DFT results

Ag2GeSTe2 [Cmc21], (010) surface, 10.9 Å film | TM | ionization potential: 5.09 eV
PdAg2O2 [C2/m], (1 1 0) facet, 5.6 Å film | DFT-r2SCAN | ionization potential: 5.70 eV
CdS [R3m], (11-20) facet, 10.3 Å film | DFT-PBEsol | ionization potential: 6.03 eV [experimental value: CdS (phase not stated): ionisation energy = 7.26 eV (photothreshold)]
KBiS2 [P-3m1], (11-20) surface, 8.1 Å film | DFT-HSE06 | ionization potential: 4.96 eV
Rb2H2Te [C2/c], (0 1 0) facet, 11.8 Å film | DFT-PBEsol | ionization potential: 3.60 eV
Rb2Se5 [C2/m], (0 1 0) facet, 17.0 Å film | DFT-r2SCAN | ionization potential: 4.48 eV
Ca2PF [Pmmn], (0 1 0) facet, 10.6 Å film | HSE12 | ionization potential: 2.53 eV
AuBa2N [R-3m], (11-20) facet, 6.0 Å film | HSE12s+SOC | ionization potential: 3.16 eV
Sn2GeS2Se4, nanosheet | DFT-PBEsol | ionization potential: 5.94 eV
BaCa2P2 [P-3m1], (10-11) surface, 10.8 Å film | DFT-PBEsol | ionization potential: 3.22 eV
GdS2 [P21/c], (0 0 1) facet, 7.8 Å film | DFT-PBEsol | ionization potential: 5.91 eV
CoTeBr [C2/m], nanosheet, 3 layers | r²SCAN+rVV10 | ionization potential: 5.39 eV